DFT results

Zr4C2O [C2/m] by r2SCAN -> C11 301 GPa, C12 102 GPa, C13 113 GPa, C22 372 GPa, C23 73.0 GPa, C33 332 GPa
ScPSe2S2 [P-1] by r2SCAN+rVV10 shifted to the HSE06 gap -> refractive index at 589 nm for light polarized nearly perpendicular to the ab plane 2.51, refractive index at 589 nm in a direction 16° from the b axis 2.82, index of refraction at 589 nm along a principal axis tilted 4° from a 2.88
CaInP [P4/nmm] by r2SCAN+rVV10 -> optical reflectivity R at 450 nm 34 %, optical reflectivity R at 550 nm 32 %, optical reflectivity R at 633 nm 35 %, optical reflectivity R at 650 nm 35 %
ZrNbB4 [P6/mmm] by r2SCAN -> electronic density of states at the Fermi level N(EF) 0.23 per eV per atom
Y2Pt2Al [C2/c] by r2SCAN -> bandwidth of hyperbolic dispersion 0.00 eV, average interband contribution to Im(ε) in the 800–2500 nm range 39
SnPt2Sc [Pmmn] by r2SCAN -> average interband contribution to Im(ε) in the 800–2500 nm range 34
Bi2GaLa5 [Pbam] by r2SCAN+rVV10 -> enthalpy of formation -0.9 eV atom⁻¹
In3LiCl6 [Fm-3m] by r2SCAN+rVV10 -> calculated band gap Eg 2.9 eV